Calculated properties

We ran r2SCAN+rVV10 on ZrSe3(001) [P21/m] deposited on LaCrO3(001) [Pnma] and found that its work of separation W_sep is 0.41 J m⁻², its smallest cross-interface atomic separation is 3.21 Å and its interface dipole potential is -0.20 eV.

When CuZn(110) on YVO4(110) (zircon structure) is calculated with r2SCAN+rVV10 with HSE06 band edges, the Schottky barrier Φ_n is 0.36 eV.